Computed values

At the LDA level, ErHg2In (Fm-3m) shows a V/N of 21.7 Å³ per atom.
At the PBEsol level, Ti2NbC2N (P63/mmc) shows a V/N of 10.1 Å³ per atom.
According to r²SCAN, Ti7Pd9Sb9 (P-4n2, #118) has a V/N of 21.0 Å³ per atom.
According to r²SCAN, Tl3BiO3 (P2_13, #198) has a V/N of 24.4 Å³ per atom.
According to HSE06, Hf5Zr7N16 (Amm2, #38) has a V/N of 12.0 Å³ per atom.
At the r²SCAN+rVV10 level, Rb16Th8Se25 (P1, #1) shows a V/N of 34.2 Å³ per atom.
According to r²SCAN+rVV10, Ag2S3 (Fdd2, #43) has a V/N of 22.3 Å³ per atom.
At the HSE06 level, MgBe2S3 (Cmc2_1, #36) shows a V/N of 16.7 Å³ per atom.